Simulation summary

Formula; System; Method; Remark; Result
HfO₂(1̄11) (monoclinic, fluorinated, F coverage 18.3 nm⁻²); N atom (bonded to 2 C and Hf, and to Hf of the surface) of intact adsorbed HfCp(NMe2)3, adsorbate coverage of 0.76 per nm²; r²SCAN ΔSCF on r²SCAN+rVV10 geometries; "its lab check passed, but had no case like this; the surface is metastable, as it has a lower form; a bond of the surface opens"; BE(N 1s) relative to E_vac of the surface prior to adsorption (single-line experimental calibration) 405.78 eV
clean C54 TiSi₂(001) surface; N atom (bonded to H, and to 2 Si and 2 Ti of the surface) of intact adsorbed NH, adsorbate coverage of 0.64 per nm²; PBEsol ΔSCF on r²SCAN+rVV10 geometries; "its lab check passed, but had no case like this; the thin slab distorts; the surface is metastable, as it has a lower form"; BE(N 1s) relative to the Fermi edge with single-line experimental calibration 398.77 eV
hydroxylated monoclinic ZrO2(-111), with 4.5 bridging OH per nm²; "N atom (in C6H17HfN2O; bonded to 2 C and Hf) of the adsorbed product of the step O-Hf(NEtMe)3* + H2O → O-Hf(NEtMe)2(OH)* + HNEtMe (earlier: Hf(NEtMe)4 binds at O-H and loses NEtMe as HNEtMe), coverage 0.75 per nm²"; PBEsol ΔSCF on r²SCAN+rVV10 geometries; "its lab check passed, but had no case like this; the product may have lower forms"; BE(N 1s) relative to E_vac of the surface prior to adsorption (single-line experimental calibration) 402.41 eV
amorphous SiO₂ surface with F at an areal density of 4.1 atoms/nm²; "N atom (bonded to 3 H, and to Si of the surface; donating an H bond to F) of intact adsorbed NH3, adsorbate coverage of 0.69 per nm²"; HSE06 ΔSCF on r²SCAN+rVV10 geometries; "its lab check passed, but had no case like this; one small patch, and a learned potential made the glass; the surface is metastable, as it has a lower form"; BE(N 1s) relative to E_vac of the surface prior to adsorption (single-line experimental calibration) 407.42 eV
amorphous Al2O3 on amorphous InGaZnO4; "added N atom (bonded to 1 O at 1.48 Å, 1 Ga at 1.85 Å, 1 Al at 1.89 Å and 1 In at 2.24 Å; 0.4 Å into the amorphous InGaZnO4 from the interface) at an O vacancy with 2 N in place of 2 O beside it (charge +2; 0.8 Å into the amorphous InGaZnO4 from the interface) in a stack"; r²SCAN ΔSCF on HSE06 geometries; "atoms' shifts narrowly missed their lab check; one small model of the interface; includes a wider rearrangement of the stack"; N 1s BE vs. amorphous InGaZnO₄ VBM (calibrated to one measured line) 396.81 eV
bare wurtzite ZnO(10-10); "N atom (in C2H6N; bonded to 2 C, and to 2 Zn of the surface) of the adsorbed product of the step SiH(NMe2)3 → SiH(NMe2)2* + NMe2*, coverage 0.75 per nm²"; r²SCAN ΔSCF on r²SCAN+rVV10 geometries; "its lab check passed, but had no case like this; the product may have lower forms"; BE(N 1s) relative to E_vac of the surface prior to adsorption (single-line experimental calibration) 402.88 eV
O-covered Mo(110) (0.50 ML, threefold sites, 2×1); N atom (bonded to 2 C and Si) of intact adsorbed SiH3(NMe2), adsorbate coverage of 0.89 per nm²; PBEsol ΔSCF on r²SCAN+rVV10 geometries; "its lab check passed, but had no case like this; at best metastable, as a reacted form is lower"; BE(N 1s) relative to the Fermi edge with single-line experimental calibration 398.76 eV
atomistic model 2 of the all-amorphous SiO₂-on-InGaZnO₄ stack; "added N atom (bonded to 2 Ga at 1.91 to 1.95 Å, 1 Zn at 1.95 Å and 1 In at 2.17 Å; 2.2 Å into the amorphous InGaZnO4 from the interface) at an O vacancy with added N (charge -1; 2.2 Å into the amorphous InGaZnO4 from the interface) in a stack"; HSE06 ΔSCF; "atoms' shifts narrowly missed their lab check; one small model of the interface; includes a wider rearrangement of the stack"; N 1s BE vs. amorphous InGaZnO₄ VBM (calibrated to one measured line) 394.10 eV
(0001) surface of β-Si₃N₄ with NH₂ and NH coverages of 6.0 and 6.0 nm⁻²; "N atom (in Cl3H5HfN3Ti; bonded to H, Ti and Hf) of the adsorbed product of the step Hf-N-H* + TiCl4 → Hf-N-TiCl3* + HCl (earlier: HfCl4 binds at N-H and loses Cl as HCl, then NH3 replaces the grafted group's Cl with NH2, releasing HCl (three times)), adsorbate coverage of 0.67 per nm²"; r²SCAN ΔSCF on r²SCAN+rVV10 geometries; "its lab check passed, but had no case like this; the product may have lower forms"; "BE(N 1s) relative to E_vac of the surface prior to adsorption (single-line experimental calibration) 400.02 eV; nitrogen 1s core-electron binding energy shift (ΔCEBE) from the same level in the substrate -0.40 eV; initial-state N 1s chemical shift referenced to the substrate signal -0.12 eV; final-state contribution to the N 1s core-level shift relative to the substrate peak -0.28 eV"
clean GaAs(110) slab; N atom (bonded to H and 2 C, and to Ga of the surface) of intact adsorbed HNMe2, adsorbate coverage of 0.74 per nm²; PBEsol ΔSCF on r²SCAN+rVV10 geometries; its lab check passed, but had no case like this; BE(N 1s) relative to E_vac of the surface prior to adsorption (single-line experimental calibration) 405.32 eV
clean AlN(101̄0) slab; "surface N atom (bonded to 2 Al, and to C of the adsorbate; 0.1 Å above the adsorbate-free surface's top heavy atom) beside intact adsorbed W(CO)6, adsorbate coverage of 1.08 per nm²"; PBEsol ΔSCF on r²SCAN+rVV10 geometries; "its lab check passed, but had no case like this; at best metastable, as a reacted form is lower; a bond of the surface opens"; "BE(N 1s) relative to E_vac of the surface prior to adsorption (single-line experimental calibration) 401.74 eV; nitrogen 1s core-electron binding energy shift (ΔCEBE) from the same level in the substrate 0.38 eV"
bare θ-TaN(0001), ending in Ta; "N atom (in C4H12NSi; bonded to 2 C and Si, and to Ta of the surface) of reacted SiMe3(NMe2) (split into C4H12NSi (on Ta), CH2 (on Ta) and H (on Ta)), coverage 1.12 per nm²"; RPBE ΔSCF on r²SCAN+rVV10 geometries; "its lab check passed, but had no case like this; the surface is metastable, as it has a lower form; other products may be lower"; "BE(N 1s) relative to the Fermi edge with single-line experimental calibration 399.05 eV; nitrogen 1s core-electron binding energy shift (ΔCEBE) from the same level in the substrate 1.03 eV"
bare NiSi(010), in the setting Pnma, whose b is the shortest axis; "N atom (bonded to 2 C and Hf, and to Si of the surface; one of 2 alike) of intact adsorbed Hf(NMe2)4, coverage 0.44 per nm²"; r²SCAN ΔSCF on r²SCAN+rVV10 geometries; "its lab check passed, but had no case like this; the thin slab distorts; the surface is metastable, as it has a lower form; partly dissociated, with a bond stretched by over 18%"; BE(N 1s) relative to the Fermi edge with single-line experimental calibration 399.05 eV
bare TiN(100); "N atom (in C2H6N; bonded to 2 C, and to Ti of the surface) of the adsorbed product of the step Sn(NMe2)4 → Sn(NMe2)3* + NMe2*, coverage 0.86 per nm²"; r²SCAN ΔSCF on r²SCAN+rVV10 geometries; "its lab check passed, but had no case like this; the product may have lower forms; the hole is probably overscreened in this small cell"; "BE(N 1s) relative to the Fermi edge with single-line experimental calibration 397.95 eV; nitrogen 1s core-electron binding energy shift (ΔCEBE) from the same level in the substrate 0.73 eV; final-state contribution to the N 1s core-level shift relative to the substrate peak 1.05 eV"
clean Pt(111) surface; "N atom (in N2; bonded to N, and to Pt of the surface) of reacted N2O (split into N2 (on Pt) and O (on Pt)), adsorbate coverage of 0.94 per nm²"; PBEsol ΔSCF on r²SCAN+rVV10 geometries; other products may be lower; BE(N 1s) relative to the Fermi edge with single-line experimental calibration 400.73 eV
H/Si(100)-(2×1) (1 ML, one H per dimer atom); "N atom (in a molecule with no bond to the surface; bonded to 2 C and Ta; N-C 1.44 to 1.45 Å, N-Ta 2.04 Å; one of 4 alike) of intact adsorbed Ta(NMe2)5, adsorbate coverage of 0.85 per nm²"; HSE06 ΔSCF on r²SCAN+rVV10 geometries; its lab check passed, but had no case like this; BE(N 1s) relative to E_vac of the surface prior to adsorption (single-line experimental calibration) 401.96 eV
a-Si₂N₂O with 1.7 NH₂/nm², 3.4 OH/nm² and 3.4 NH/nm²; "surface N atom (bonded to H and 3 Si; donating an H bond to O; 2.1 Å below the adsorbate-free surface's top heavy atom) beside intact adsorbed AlCl3, adsorbate coverage of 0.85 per nm²"; PBEsol ΔSCF on r²SCAN+rVV10 geometries; "its lab check passed, but had no case like this; one small patch, and a learned potential made the glass; the surface is metastable, as it has a lower form; a bond of the surface opens"; "BE(N 1s) relative to E_vac of the surface prior to adsorption (single-line experimental calibration) 403.92 eV; nitrogen 1s core-electron binding energy shift (ΔCEBE) from the same level in the substrate 1.63 eV"
a-Ta₂O₅ functionalized with OH at 4.7 groups/nm²; "N atom (in C8H19N2Ta; bonded to 2 C and Ta) of the adsorbed product of the step O-H* + O-Ta(NtBu)(NEt2)2* → (O)2Ta(NtBu)(NEt2)* + HNEt2 (earlier: Ta(NtBu)(NEt2)3 binds at O-H and loses NEt2 as HNEt2), adsorbate coverage of 0.79 per nm²"; PBEsol ΔSCF on r²SCAN+rVV10 geometries; "its lab check passed, but had no case like this; one small patch, and a learned potential made the glass; the surface is metastable, as it has a lower form; the product may have lower forms"; BE(N 1s) relative to E_vac of the surface prior to adsorption (single-line experimental calibration) 402.59 eV
GaN(10-10), with one F on each top Ga and one H on each top N; "N atom (in C8H25HfN4; bonded to H, 2 C and Hf; donating an H bond to N) of reacted Hf(NMe2)4 (turned into C8H25HfN4 (with H from the slab, on F)), adsorbate coverage of 1.01 per nm²"; r²SCAN ΔSCF on r²SCAN+rVV10 geometries; "its lab check passed, but had no case like this; other products may be lower"; "BE(N 1s) relative to E_vac of the surface prior to adsorption (single-line experimental calibration) 405.40 eV; nitrogen 1s core-electron binding energy shift (ΔCEBE) from the same level in the substrate 1.68 eV; initial-state N 1s chemical shift referenced to the substrate signal 0.05 eV; final-state contribution to the N 1s core-level shift relative to the substrate peak 1.63 eV"
clean Ru(0001) surface; N atom (bonded to C and Ta, and to Ru of the surface) of intact adsorbed Ta(NtBu)(NEt2)3, adsorbate coverage of 0.63 per nm²; r²SCAN ΔSCF on r²SCAN+rVV10 geometries; its lab check passed, but had no case like this; BE(N 1s) relative to the Fermi edge with single-line experimental calibration 396.68 eV
bare Ge(100) p(2×2) surface with tilted dimers; "N atom (bonded to 2 C and Ti, and to Ge of the surface; one of 2 alike) of intact adsorbed Ti(NMe2)4, adsorbate coverage of 0.78 per nm²"; HSE06 ΔSCF on r²SCAN+rVV10 geometries; its lab check passed, but had no case like this; BE(N 1s) relative to E_vac of the surface prior to adsorption (single-line experimental calibration) 403.68 eV
amorphous HfO₂ layer between (001)-oriented TaN electrodes with an additional 4.8 oxygen atoms per square nanometre; "added N atom (bonded to 2 Ta at 1.87 to 2.00 Å and 1 Hf at 2.12 Å; 1.6 Å into the amorphous HfO2 from the electrode's outer plane) at interstitial N (1.6 Å into the amorphous HfO2 from the electrode's outer plane) in a stack"; r²SCAN ΔSCF; "atoms' shifts narrowly missed their lab check; one small model of the interface; the stack has a lower, rebuilt form; includes a wider rearrangement of the stack"; "N 1s CEBE (zero at EF, scale calibrated to one measured line) 396.00 eV; N 1s binding energy shift with respect to the average peak position within the electrode without the defect -2.03 eV"
hydroxyl-covered hexagonal La₂O₃(0001) bearing 10.0 OH groups per square nanometer; "N atom (in C4H12N2Ti; bonded to 2 C and Ti; accepting an H bond from O; one of 2 alike) of the adsorbed product of the step O-H* + O-Ti(NMe2)3* → (O)2Ti(NMe2)2* + HNMe2 (earlier: Ti(NMe2)4 binds at O-H and loses NMe2 as HNMe2), adsorbate coverage of 0.83 per nm²"; HSE06 ΔSCF on r²SCAN+rVV10 geometries; "its lab check passed, but had no case like this; one of several forms of this termination; the surface is metastable, as it has a lower form; the product may have lower forms; a little less sure, as it converged slowly"; BE(N 1s) relative to E_vac of the surface prior to adsorption (single-line experimental calibration) 401.64 eV
OH-terminated bixbyite Y₂O₃(111) with a bridging OH density of 3.1 nm⁻²; "N atom (in C6H18N3Ti; bonded to 2 C and Ti) of the adsorbed product of the step O-H* + Ti(NMe2)4 → O-Ti(NMe2)3* + HNMe2, adsorbate coverage of 0.52 per nm²"; PBEsol ΔSCF on r²SCAN+rVV10 geometries; "its lab check passed, but had no case like this; the product may have lower forms"; BE(N 1s) relative to E_vac of the surface prior to adsorption (single-line experimental calibration) 402.52 eV
clean In₀.₅Ga₀.₅As(110) slab; "N atom (in F2N; bonded to 2 F, and to As of the surface) of reacted NF3 (split into F2N (on As) and F (on Ga and In)), adsorbate coverage of 0.69 per nm²"; r²SCAN ΔSCF on r²SCAN+rVV10 geometries; "its lab check passed, but had no case like this; the alloy is an ordered stand-in; other products may be lower; less sure, as electrons probably drifted into a level that the hole pulls down"; BE(N 1s) relative to E_vac of the surface prior to adsorption (single-line experimental calibration) 406.67 eV
monoclinic HfO₂(010) slab contacted on both sides by TiN(001), with a surplus of 7.5 O atoms nm⁻²; "N atom (bonded to 6 Ti at 2.08 to 2.25 Å; 2.8 Å from the defect's centre; 4.4 Å into the electrode from the electrode's other outer plane) at an N vacancy (4.4 Å into the electrode from the electrode's outer plane) in a stack"; LAK ΔSCF on r²SCAN geometries; "atoms' shifts narrowly missed their lab check; one small model of the interface"; "N 1s CEBE (zero at EF, scale calibrated to one measured line) 396.93 eV; N 1s binding energy shift with respect to the average peak position within the electrode without the defect -0.07 eV"
bare anatase TiO2(101); N atom (bonded to N and O) of intact adsorbed N2O, coverage 0.86 per nm²; HSE06 ΔSCF on r²SCAN+rVV10 geometries; less sure, as electrons probably drifted into a level that the hole pulls down; BE(N 1s) relative to E_vac of the surface prior to adsorption (single-line experimental calibration) 411.78 eV